Compound	Symmetry	Case	Theory	Remark	E_surf [J m⁻²]
CdMg8Na7OF23	Pm	(100) slab	r²SCAN+rVV10	-	0.90
Ir2FeLi	Fm-3m	(210) slab	r²SCAN	-	2.38
CsScTe2	I4/mcm	(100) surface	r²SCAN	-	0.16
Sb2SiO5	P21/c	(101) slab	r²SCAN	-	0.10
Ta35WN18	P1	(1-11) surface	r²SCAN	-	2.67
AlSmCaSiO6	R3	(01-18) slab	r²SCAN	-	1.54
Re3WZr2	R-3m	(21-31) slab	r²SCAN	-	3.04
RaLa2O4	Pnma	(201) surface	r²SCAN	-	0.83
Ta2TiN3	P63/mmc	(10-10) slab	r²SCAN	-	2.32
AlPtNb	Imma	(211) slab	r²SCAN	-	2.28
NbV3Re4	I4/mmm	(102) surface	r²SCAN	-	3.54
ReTa6La4Rb4SbO28	Cm	(010) slab	r²SCAN	perhaps lowered by a distortion	1.17
CaMnO3	Pnma	(121) surface	r²SCAN	-	1.33
ordered RbCdBr0.5Cl2.5	Pmc21	(010) slab	r²SCAN+rVV10	-	0.32
Zr5O6S4	I4/mmm	(103) slab	r²SCAN	-	1.09
AlNi2Si	P63/mmc	(11-20) slab, no spin	r²SCAN	-	1.97
SnMgGeO4	Pnma	(100) slab	GGA-PBEsol	-	0.02
Nb5Ge3C	P63/mcm	(11-22) slab	r²SCAN+rVV10	-	2.30
LiCrTe2	P-3m1	(10-11) surface	r²SCAN	-	0.47
Zn4As2Se	I-42d	(332) slab	r²SCAN+rVV10	-	0.58
TiRu2Sb	I4/mmm	(213) slab	r²SCAN	-	1.52
natroxalate (Na2C2O4)	-	(100) slab	r²SCAN+rVV10	-	0.45
RuFeP	P-62m	(10-10) slab	r²SCAN	-	1.95
ZnPdBa	P4/nmm	(001) slab	GGA-PBEsol	-	0.25